1. LiCu5I6 in #5: r2SCAN+rVV10 volume 27 Å³ per atom